When Ba2TiPdO6 (Fm-3m) is calculated with DFT (PBEsol), the bulk modulus is 171 GPa.

When Ga2AlBAs4 (R3m) is calculated with DFT (PBEsol), the bulk modulus is 79 GPa.

We ran PET-OMAD-S (machine-learned potential) on Ca4Ag (I4/m) and found that its bulk modulus is 23 GPa.

We ran MACE-MPA-0 (machine-learned potential) on Mn3CoSn8 (P422) and found that its bulk modulus is 61 GPa.

When SrNb2O6 (Pbam) is calculated with MACE-MPA-0 (machine-learned potential), the bulk modulus is 106 GPa.

When Rb2CaMgF6 (Fm-3m) is calculated with DFT (PBEsol), the bulk modulus is 62 GPa.

We ran PET-MAD-S 1.6+D3(BJ) (machine-learned potential) on NaTaN2 (I-42d) and found that its bulk modulus is 65 GPa.

We ran SevenNet-l3i5+D3(BJ) (machine-learned potential) on Li2TeF6 (P-31m) and found that its bulk modulus is 54 GPa.

We ran DFT (PBEsol) on FeNi4 (I4/m) and found that its bulk modulus is 224 GPa.

When CdGeTeO6 (P312) is calculated with DFT (PBEsol), the bulk modulus is 130 GPa.

We ran SevenNet-0 (machine-learned potential) on ScZn2BiO6 (R3) and found that its bulk modulus is 147 GPa.

When CdSn2O5 (Cmcm) is calculated with SevenNet-l3i5 (machine-learned potential), the bulk modulus is 130 GPa.